* diamond cubic silicon (space group Fd-3m), Zn on a lattice site adjacent to a F interstitial, charge +1, spin 1, about Cs symmetry, nucleus: Si with 4 Si at 2.34 to 2.36 Å, 6.81 Å from the atom with the most spin, mean of 2 alike: DD-PBE0 on HSE06 geometries (remark: the ground state is unsure; not fully relaxed; sensitive to the k-mesh) net spin on the atom (in its Voronoi cell) 0.035 electrons